Calculated properties

Compound & Space group & Theory & Mean atomic volume at T = 300 K (r²SCAN, lattice vibrations included) [Å³ per atom] \\
\hline
Nb2SnC MAX phase & P63/mmc & r2SCAN, at 300 K with vibrations & 16.05 \\
intermetallic Zr$_{3}$Ni$_{6}$Al$_{2}$ & Im$\bar{3}$m & r2SCAN, at 300 K with vibrations & 14.32 \\
MgZnO$_{2}$ (magnesium zinc oxide) & Pmc2$_{1}$ & r2SCAN, at 300 K with vibrations & 11.92 \\
sulvanite Cu3NbTe4 & P-43m & r2SCAN+rVV10, at 300 K with vibrations & 26.06 \\
intermetallic Ti$_{2}$Pd$_{2}$Au & Cmcm & r2SCAN, at 300 K with vibrations & 16.08 \\
MgTi$_{3}$N$_{4}$ (magnesium titanium nitride) & Pm$\bar{3}$m & r2SCAN, at 300 K with vibrations & 9.60 \\
intermetallic TiCoNi$_{2}$ & Amm2 & r2SCAN, at 300 K with vibrations & 11.57 \\
CuZn$_{2}$AlS$_{4}$ (copper zinc aluminum sulfide) & I$\bar{4}$ & r2SCAN, at 300 K with vibrations & 19.13 \\
Ba2LaMn3O7 & Pmmm & r2SCAN, at 300 K with vibrations & 14.46 \\
MgZn$_{2}$BeO$_{4}$ (magnesium zinc beryllium oxide) & I$\bar{4}$2m & r2SCAN, at 300 K with vibrations & 10.45 \\
BaSi4O9 & P321 & r2SCAN, at 300 K with vibrations & 11.85 \\
Hf$_{2}$Zr$_{3}$N$_{4}$ (hafnium zirconium nitride) & P$\bar{3}$m1 & r2SCAN, at 300 K with vibrations & 13.35 \\